Simulation summary

amorphous phase of GeS₂, reaction S-S + HBr → S-Br + H-S of one molecule with one S-S bond, bond length 2.06 Å at one typical site, S under attack bonded to 1 S and 1 Ge, leaving S to 1 S and 1 Ge, inclined 102° to the bond by r2SCAN+rVV10 (remark: a learned potential made the glass; the highest of 2 saddles; rough, as the saddle's unstable mode wasn't resolved; a higher saddle may lie on the way) => ZPE(TS) − ZPE(free gas) − ZPE(empty glass) 0.07 eV
hydroxylated (101) face of α-cristobalite (SiO₂) bearing 4.9 Q³ silanols per nm², etch step (*O)SiF3 + HF(g) + NH3(g) → *OH + NH3(g) + SiF4(g) (HF breaking the last Si-O back bond, with NH3 as the proton's relay), 1.63 nm² supercell by r2SCAN+rVV10 (remark: the saddle covers only a later part of the step) => zero-point energy correction to the TS energy with respect to the isolated reactants 0.17 eV
amorphous SiOₓ with x = 1.75 (modelled as Si40O70), reaction Si-Si + HCl → Si-Cl + H-Si of one molecule with one Si-Si bond, at one 2.38 Å bond picked as typical, with the attacked Si bonded to 3 O and 1 Si, and the leaving Si to 3 O and 1 Si at angles of 107°, 108° and 118° to the bond by r2SCAN+rVV10 (remark: the glass is a bond-switching model; other bonds change too) => ZPE(TS) − ZPE(free gas) − ZPE(empty glass) 0.02 eV